HSE run on Hf₃NNi [Cmcm] finished: density of states within about 0.2 eV of the Fermi level = 0.330 states/eV per atom